DFT results

| Compound | Symmetry | Theory | Result |
|---|---|---|---|
| tetragonal SnMoHf | I4/mmm | HSE06 | lowest optical phonon at the zone centre (negative if imaginary) 74.61 cm⁻¹ |
| BaHfSb2O8 | C2/m | SevenNet-0+D3(BJ) (machine-learned potential) | formation energy -2.18 eV/atom |